| crystal | space group | functional | E_form [eV atom⁻¹] | experiment |
|---|---|---|---|---|
| Co2GaTaS6 (cobalt gallium tantalum sulfide) | P6_3/mmc | r²SCAN+rVV10 | -0.76 | - |
| LiScCrAs2 | Pnma | r²SCAN+rVV10 | -0.84 | - |
| Ti4O3N2 | P3 | r²SCAN | -2.57 | - |
| Al3C2N | P2_1/m | r²SCAN | -0.59 | - |
| Y2Mn2O7 (yttrium manganese oxide) | Fd-3m | r²SCAN | -2.95 | - |
| Mg2SiO4 | Pbam | r²SCAN | -2.91 | Mg2SiO4 (Pnma): formation enthalpy -2174 kJ/mol (298 K) |
| CaSn2P2 | R-3m | rev-vdW-DF2 | -0.58 | - |
| ZrScO2N | Ibca | r²SCAN+rVV10 | -3.15 | - |